We ran r2SCAN0 on Ba2Ca7Se3Te6 (Cm) (remark: doubtful: it includes the strain energy of another functional's geometry) and found that its energy of mixing from Ca3SeTe2 and Ba3SeTe2 in the P-3m1 structure is 36.37 meV/atom.
We ran r2SCAN0 on trigonal Ba₈CaSe₃Te₆ (P31m) (remark: doubtful: it includes the strain energy of another functional's geometry) and found that its energy of mixing from Ca3SeTe2 and Ba3SeTe2 in the P-3m1 structure is 18.67 meV/atom.